Simulation summary

HSE predicts that Ca3Lu4O9 in R32 has a formation energy from the elements of -3.32 eV/atom. HSE predicts that WMoSi₃C₅ in R3m, No. 160 has a formation energy from the elements of 0.24 eV/atom. MS0 predicts that Mg₃Y₆Al₂In in Immm, No. 71 has a formation energy from the elements of -0.37 eV/atom. LDA predicts that Sc₂Cu₃RhSi₄ in C222, No. 21 (remark: doubtful: it includes the strain energy of another functional's geometry) has a formation energy from the elements of -0.66 eV/atom.